First-principles data

## Ta4W2OsSi2 (space group I4/mcm), no spin
PBE results
mass density: 15.15 g/cm3
cohesive energy E$_c$: 7.72 eV/atom
density of states at the Fermi level: 0.55 per eV per atom

## tetragonal MgVNi$_2$Sb$_2$ (space group I$\bar{4}$2d, tetragonal)
PBE results
E$_{form}$: -0.29 eV/atom